DFT results

Task: estimate the r2SCAN+rVV10 result for a surface W atom (bonded to 10 W, and to S of the adsorbate; level with the adsorbate-free surface's top heavy atom; one of 3 alike) beside reacted SOCl2 (split into S (on W), O (on W) and 2 × Cl (on W)) on bare W(110) (coverage 0.88 per nm²) (remark: other products may be lower).
Answer: shortest bond length W-W 2.68 Å, longest bond length W-W 3.32 Å and bond length W-S (to the adsorbate) 2.41 Å